Calculated properties

1. K₂TeBrF₆ (Fm3̄m), pressure: 3 GPa: r2SCAN N(E) within ~0.2 eV of EF 0.326 states/eV per atom
2. ScBN₂ (P6̄m2): rVV10 N(E) within ~0.2 eV of EF 0.431 states/eV per atom
3. NbWMo2 (Fm-3m): PBE N(E) within ~0.2 eV of EF 0.480 states/eV per atom, avg. Fermi velocity vF 7.279 10⁵ m/s
4. SbNbSe2Te2 (P-6m2): LAK N(E) within ~0.2 eV of EF 0.654 states/eV per atom
5. HfTiNb₂C₂N₂ (P3m1): AM05 N(E) within ~0.2 eV of EF 0.229 states/eV per atom
6. Ir₂Co₅Ni (C2/m), -1.6% [100] uniaxial strain: PBEsol N(E) within ~0.2 eV of EF 1.268 states/eV per atom, spin polarization P close to the Fermi level -27.49 %, largest local spin magnetic moment μ_spin 1.744 μ_B, strain energy per atom 3.596 meV per atom, axial stress under uniaxial loading (tensile positive) -6.287 GPa
7. TcNBr (P-6m2): LDA N(E) within ~0.2 eV of EF 0.600 states/eV per atom
8. FeCo₂Pt (Pmm2), +1.6% [010] uniaxial strain: LDA (VWN) N(E) within ~0.2 eV of EF 0.988 states/eV per atom, spin polarization P close to the Fermi level -48.87 %, largest local spin magnetic moment μ_spin 2.685 μ_B
9. ordered InAs₀.₅Sb₀.₅ (C222): LAK N(E) within ~0.2 eV of EF 0.391 states/eV per atom
10. Si2GeSn (R3m): PBE N(E) within ~0.2 eV of EF 0.041 states/eV per atom
11. NbCoSi (P6̄2m), +3.38% shear, axes [0001] and [11̄00]: PBEsol N(E) within ~0.2 eV of EF 0.848 states/eV per atom, strain energy per atom 7.128 meV per atom, shearing stress 5.168 GPa
12. SnMoO5 (Amm2): LDA (remark: doubtful) N(E) within ~0.2 eV of EF 0.153 states/eV per atom
13. Ni₃In₂PBr (R3m), -1% (0001) biaxial strain: WC N(E) within ~0.2 eV of EF 0.469 states/eV per atom
14. MnFePt₃Ni₃ (P4̄m2): r2SCAN N(E) within ~0.2 eV of EF 0.423 states/eV per atom, spin polarization P close to the Fermi level -32.14 %, largest local spin magnetic moment μ_spin 3.952 μ_B
15. MoIrGe₂ (P2₁), ε_biax = -2.4% in the (001) plane, all other strains zero: PW91 N(E) within ~0.2 eV of EF 0.603 states/eV per atom
16. LaFe₂SbO₆ (R32), constrained to the LaSc₂SbO₆ lattice: PBE (remark: doubtful) N(E) within ~0.2 eV of EF 0.519 states/eV per atom, spin polarization P close to the Fermi level -36.59 %
17. YRu₂P₂ (I4/mmm), +2% [001] uniaxial strain, lateral dimensions fixed: r2SCAN N(E) within ~0.2 eV of EF 0.344 states/eV per atom, strain energy per atom 4.170 meV per atom, axial stress under uniaxial loading (tensile positive) 4.074 GPa
18. LaVS4 (P2/m), on the lattice of LaVSe4: PBE+D3(BJ) N(E) within ~0.2 eV of EF 0.636 states/eV per atom, spin polarization P close to the Fermi level 93.07 %, largest local spin magnetic moment μ_spin 1.781 μ_B
19. ZrSnSe4, sheet, on the lattice of TiSnSe4: PBEsol N(E) within ~0.2 eV of EF 0.187 states/eV per atom
20. Ti2MoWCN (Imm2), +1.5% biaxial strain in the (001) plane: LDA (VWN) N(E) within ~0.2 eV of EF 0.878 states/eV per atom
21. ZnLiAl (P4mm), constrained to the ZnGaAl lattice: PBE N(E) within ~0.2 eV of EF 0.375 states/eV per atom, avg. Fermi velocity vF 9.140 10⁵ m/s
22. MnFePtNi (Pmmm), +3% uniaxial strain along [100]: TPSS N(E) within ~0.2 eV of EF 1.057 states/eV per atom, spin polarization P close to the Fermi level -41.77 %, largest local spin magnetic moment μ_spin 3.351 μ_B
23. TiPtTe₄ (P2/m): PBE+D3(BJ) N(E) within ~0.2 eV of EF 0.586 states/eV per atom, spin polarization P close to the Fermi level 20.01 %, largest local spin magnetic moment μ_spin 0.188 μ_B
24. Co₂NiCu₂Al₅ (P4mm), +1.5% (001) biaxial strain: PBEsol N(E) within ~0.2 eV of EF 0.376 states/eV per atom, spin polarization P close to the Fermi level 9.76 %, largest local spin magnetic moment μ_spin 0.466 μ_B, strain energy per atom 3.371 meV per atom, mean in-plane stress σ∥ (positive = tensile) 2.883 GPa